DFT results

formula & symmetry & system & theory & remark & result \\
\hline
HfPd5Al & P4/mmm & Au substituting for Pd (12-fold site), 1 in 20 & DFT (r2SCAN) & - & length of lattice vector a 4.024 Å; lattice parameter c 6.911 Å; average bond length at the dopant site (12 nearest neighbors) 2.838 Å; change in average atomic volume 0.591 % \\
Ir4NbSn7 & Immm & close pair & DFT (r2SCAN) & doubtful & E$_{int}$ of the pair (< 0 for attraction) 0.229 eV \\